Compound & Symmetry & System & Method & Result \\
\hline
cubic La$_{3}$ZrO & Pm$\bar{3}$m & - & a learned potential, harmonic, on a structure that the potential relaxed and DFT didn't & lowest optical phonon at Γ (negative if imaginary) by a learned potential 91 cm⁻¹; highest phonon at Γ without the LO shift by a learned potential 328 cm⁻¹; lowest phonon among the waves that double the cell (negative if imaginary) by a learned potential 38 cm⁻¹; most imaginary phonon (negative, or 0 if there is none) by a learned potential 0 cm⁻¹; top of the phonon spectrum by a learned potential 365 cm⁻¹; mean phonon frequency by a learned potential 146 cm⁻¹ \\
tetragonal LiNi$_{4}$Zn$_{8}$ & I4/mmm & (100) surface plane, spin polarization neglected & r2SCAN meta-GGA & surface energy 1.33 J/m² \\